## LiSbS2 (R-3m, no. 166), on the lattice of LiSbSe2
DFT-PBEsol results
softest optical mode frequency at q = 0 (negative if unstable): -99.53 cm^-1

## SrMn2Sn2 (Cmcm, no. 63)
DFT-PBE results
V/N: 24.8 Å3/atom

## MgAl2SnO6 (R32, no. 155), at 12 GPa
DFT-PBEsol results
V/N: 9.0 Å3/atom

## ordered Ga0.5Al0.5P0.5As0.5 (Pmm2, no. 25)
DFT-PBEsol results
hole effective mass mh* harmonically averaged over directions: 0.219 m₀

## LiAsF6 (R-3), -3% uniaxial strain along [11-20], other dimensions held
DFT-PBEsol results
theoretical minimum vertical band gap: 5.056 eV

## MgTaNbO6 (P-421m), -0.8% uniaxial strain along [001]
DFT-PBEsol results
strain energy: 0.735 meV atom⁻¹
uniaxial stress (tension positive): -2.567 GPa

## CoSnH3 (Cmcm), at 4 GPa
rVV10 results
lattice parameter a: 3.237 angstrom
cell parameter along the b axis: 13.12 angstrom
unit cell dimension c: 4.745 angstrom
density: 5.955 g/cm^3
mean nearest-neighbour distance: 1.477 angstrom
mean bond length between the Sn site and its 15 nearest neighbours: 2.726 angstrom

## Sn4SSe2Te (Pm)
rev-vdW-DF2 results
density: 5.851 g/cm^3
mean nearest-neighbour distance: 2.765 angstrom
lattice parameter a: 4.582 angstrom
cell parameter along the b axis: 4.215 angstrom
unit cell dimension c: 11.65 angstrom
lattice parameter β (conventional cell): 90.01 degrees

## Be12V (I4/mmm, no. 139), +0.5% biaxial strain in the (001) plane
DFT-PBEsol results
magnetic moment per atom: 0.03 μB per atom

## ordered Ge1.5Si1.5N4 (Cc, no. 9)
DFT (r2SCAN) results
E_f: -0.71 eV per atom

## PtAl (R-3m, no. 166)
PET-OMat-S (machine-learned potential) results
θD^el: 234.1 K

## ordered W0.25Mo0.75 (P2/m, no. 10), +1.2% uniaxial strain along [001]
DFT-PBEsol results
V/N: 15.5 Å3/atom

## LaAuAl (P6_3/mmc, no. 194)
DFT-PBE results
V/N: 24.5 Å3/atom

## PbCdSe2 (Pmn2_1, no. 31)
DFT-PBE results
V/N: 29.3 Å3/atom

## GaInBN3 (Amm2, no. 38)
r²SCAN+rVV10+SOC results
remark: doubtful: it includes the strain energy of another functional's geometry
E_f: -0.11 eV per atom

## CdC12, sheet
DFT-PBEsol results
work function: 4.32 eV

## Fe3SeO6 (R3, no. 146), on the lattice of Fe3SO6
DFT-PBEsol results
remark: doubtful: the average over energy may be far from the value at the Fermi level itself, and can even change the other way
D(E) averaged from about 0.2 eV below to about 0.2 eV above EF: 0.826 states/eV per atom
spin polarization ratio near the Fermi energy: -42.18 %

## Pt3NiGe2Si2 (Pm, no. 6), -2.4% uniaxial strain along [001]
DFT (r2SCAN) results
V/N: 14.9 Å3/atom

## ordered AlP0.5As0.5 (R3m, no. 160)
PET-MAD-S 1.6 (machine-learned potential) results
remark: without LO-TO splitting
highest phonon wavenumber at q = 0 (without LO–TO splitting): 413 cm^-1

## CaMg2Sb2 (P-3m1, no. 164)
HSE06@PBE results
theoretical minimum vertical band gap: 1.980 eV

## nitratine (sodium nitrate), at 8 GPa
DFT (LDA) results
remark: doubtful
electron effective mass: 2.77 m₀

## Al3Ti3C4 (P3m1, no. 156)
DFT-PBEsol results
density: 3.725 g/cm^3
mean nearest-neighbour distance: 2.055 angstrom
lattice parameter a: 3.094 angstrom
unit cell dimension c: 14.66 angstrom
average distance from the Al site to its first coordination shell: 2.115 angstrom

## ordered Ga0.5Al0.5Sb (R3m, no. 160), at 0.5 GPa
DFT-PBE results
lattice parameter a: 4.388 angstrom
unit cell dimension c: 21.48 angstrom
density: 4.733 g/cm^3
mean nearest-neighbour distance: 2.685 angstrom
mean bond length between the Sb site and its 4 nearest neighbours: 2.686 angstrom

## SnSi9 (I-4m2), +1% uniaxial strain along [001], other dimensions held
PBE0 results
theoretical bandgap: 1.55 eV